DFT results

Task: estimate the r2SCAN result for S2 Se1 Te1 Zn4 (#6).
Answer: mean electronic relative permittivity 6.256 and long-wavelength refractive index (mean over directions) 2.501

Q: What does LDA give for As1 Br1 Te1 (#156) (remark: doubtful)?
A: The mean electronic relative permittivity is 16.12 and the long-wavelength refractive index (mean over directions) is 4.015.